Formula, Space group, Case, Functional, Remark, Distance between the Ti-Al neighbours that the load stretches most (at 20% tensile strain) [Å], Distance between the Ti-Al neighbours that the load stretches most (at 22.5% tensile strain) [Å], Distance between the Ti-Al neighbours that the load stretches most (at 25% tensile strain) [Å], Distance between the Ti-Al neighbours that the load stretches most (at 27.5% tensile strain) [Å], Distance between the Ti-Al neighbours that the load stretches most (at 30% tensile strain) [Å], Distance between the Ti-Al neighbours that the load stretches most (at 32.5% tensile strain) [Å]
TiAl, P4/mmm, "L10 structure, in tension along [001], other stresses relaxed", DFT-r2SCAN, past the first instability in r2SCAN, 3.091, 3.128, 3.166, 3.205, 3.244, 3.284